First-principles data

PBEsol+DMFT gives DyRuAsO (space group #129) (remark: 4f levels left out) a computed band gap of 0.0 eV.